DFT results

intermetallic Co3Ir [Pm-3m], dilute Hf impurity by r2SCAN meta-GGA -> solution enthalpy ΔH_sol of hafnium -1.23 eV, enthalpy of dissolution per Hf atom at saturation 2.16 eV, ΔV per Hf atom 8.1 Å^3
intermetallic WRu3 [P63/mmc], dilute Hf impurity by r2SCAN meta-GGA -> solution enthalpy ΔH_sol of hafnium -0.30 eV, enthalpy of dissolution per Hf atom at saturation 1.37 eV, ΔV per Hf atom 4.3 Å^3